Formula  Symmetry  Case  Theory  Remark  E$_{a}$ of Al net-transport diffusivity (not tracer) at 300 °C, ∥ c [eV]  log₁₀(D$_{c}$ / cm² s⁻¹) for net Al transport at 100 °C (non-tracer)  log₁₀(D$_{c}$ / cm² s⁻¹) for net Al transport at 300 °C (non-tracer)  log₁₀(D$_{c}$ / cm² s⁻¹) for net Al transport at 400 °C (non-tracer)  Frequency factor D$_{0}$ for net transport of aluminum along c, as distinct from tracer diffusion [cm²/s]  Activation volume ΔV* of the net-transport diffusion coefficient of Al along c (not the tracer coefficient) [atomic volumes]
ReAl$_{6}$  Cmcm, no. 63  off-stoichiometric, +0.2 at.% Re  r²SCAN + transition-state theory with r²SCAN vibrations  this method missed its lab check on diffusion in compounds; a lower path may exist  1.46  -22.5  -15.5  -13.6  0.002  0.89